First-principles data

formula & symmetry & system & theory & remark & result \\
\hline
MnSeF & P3m1 & - & rVV10 & - & bulk modulus 37 GPa \\
Al3P2As & Imm2, orthorhombic & - & PET-MAD-S 1.6 (machine-learned potential) & - & bulk modulus 75 GPa \\
In2NP & P3m1, trigonal & at a pressure of 0.5 GPa & PBEsol & - & volume 20.0 Å³/atom \\
ThTeF2 & Pmmn, orthorhombic & ε_[001] = -0.8%, uniaxial & r2SCAN & - & volume 19.5 Å³/atom \\
Zr4Hf3TiGe4 & I-42m & on the lattice of Zr4TiNb3Ge4 & r2SCAN & - & mean distance to the nearest neighbour 2.759 Å; mean distance from the Hf site to its 8 nearest neighbours 2.760 Å \\
Ti3VC2 & R-3m, rhombohedral & - & PBEsol & - & density 4.942 g/cm³; mean distance to the nearest neighbour 2.038 Å; lattice constant a 6.025 Å; lattice constant c 14.02 Å; mean distance from the V site to its 3 nearest neighbours 1.997 Å \\
Rh3AsP & I2_12_12_1, orthorhombic & - & PBEsol & - & density of states within about 0.2 eV of the Fermi level 0.500 states/eV per atom \\
Sn2O3 & P2_1/c, monoclinic & - & LAK & doubtful: it includes the strain energy of another functional's geometry & formation energy -1.69 eV/atom \\